Calculated properties

| crystal | symmetry | theory | formation energy per atom [eV per atom] |
|---|---|---|---|
| ordered Zn0.5Hg0.5GeO3 | R3, no. 146 | r²SCAN | -1.36 |